half-Heusler TiPtSn / PET-OMat-S (machine-learned potential) / average κ$_L$ at room temperature 17.82 W/(m K) / isotopically pure lattice thermal conductivity κ$_{pure}$ at room temperature, averaged over x, y and z 18.35 W/(m K)
Al$_3$AsSb$_2$ [P3m1, No. 156], -1.5% uniaxial strain along [0001] / PET-OMAD-S (machine-learned potential) / average κ$_L$ at room temperature 25.66 W/(m K) / κ$_L$ perpendicular to c at room temperature 27.15 W/(m K) / c-axis lattice thermal conductivity at room temperature 22.68 W/(m K) / isotopically pure lattice thermal conductivity κ$_{pure}$ at room temperature, averaged over x, y and z 26.00 W/(m K)
ScCuS$_2$ [P3m1, No. 156] / PET-OMat-S+D3(BJ) (machine-learned potential) / average κ$_L$ at room temperature 5.035 W/(m K) / κ$_L$ perpendicular to c at room temperature 5.600 W/(m K) / c-axis lattice thermal conductivity at room temperature 3.906 W/(m K) / isotopically pure lattice thermal conductivity κ$_{pure}$ at room temperature, averaged over x, y and z 5.061 W/(m K)
B2PSb [P-4m2], at 2 GPa / PET-OMat-S (machine-learned potential) / average κ$_L$ at room temperature 195.8 W/(m K) / κ$_L$ perpendicular to c at room temperature 218.8 W/(m K) / c-axis lattice thermal conductivity at room temperature 150.0 W/(m K) / isotopically pure lattice thermal conductivity κ$_{pure}$ at room temperature, averaged over x, y and z 251.7 W/(m K)